Computed values

formula	space group	theory	result
GeSi<sub>4</sub>Sn	Imm2	GGA-PBEsol	bulk modulus B<sub>0</sub> 78 GPa
zinc blende Si<sub>0.5</sub>Sn<sub>0.5</sub>	-	DFT-LDA	computed minimum vertical band gap 1.151 eV